DFT results

* GaN, H at an interstitial site neighboring F at an interstitial site (H_i–F_i), charge +1, spin 1/2, about C1 symmetry, nucleus: Ga with 4 N at 1.90 to 1.94 Å, 1.9 Å from the atom with the most spin: DD-PBE0 on HSE06 geometries (remark: a lower, rearranged state exists) nuclear quadrupole coupling constant (NQCC) of gallium-69 28.3 MHz, spin density integrated over the atom's Voronoi cell -0.002 electrons
* InGaZnO4 (No. 10), Zn-on-Ga antisite (ZnGa), Ga and Zn ordered in rows, charge 0, spin 1/2, about Cs symmetry, nucleus: Ga with 5 O at 1.88 to 2.00 Å, 1.94 Å from the atom with the most spin: HSE nuclear quadrupole coupling constant (NQCC) of gallium-69 23.3 MHz, EFG asymmetry parameter η 0.05, spin density integrated over the atom's Voronoi cell -0.011 electrons, integrated s spin density inside the atomic PAW sphere -0.004 electrons, PAW-sphere p spin population of the atom -0.009 electrons, d-projected spin magnetization within the atom's PAW sphere -0.001 electrons
* β-Ga2O3 (C2/m), Si on Ga's site next to a vacancy of Ga, charge -1, spin 1/2, on the Ga site with 4 O at a mean 1.84 Å and the Ga site with 4 O at a mean 1.84 Å, about Cs symmetry, nucleus: Ga with 6 O at 1.91 to 2.05 Å, 2.05 Å from the atom with the most spin, mean of 2 alike: PBEsol on HSE06 geometries (remark: this charge is never the stable one) nuclear quadrupole coupling constant (NQCC) of gallium-69 10.3 MHz, spin density integrated over the atom's Voronoi cell -0.004 electrons